{"compound": "orthorhombic Al3N2As", "space_group": "#44", "system": "(100) surface plane, d_slab = 9.9 Å", "method": "PBE+D3(BJ)", "electron affinity χ [eV]": 3.74}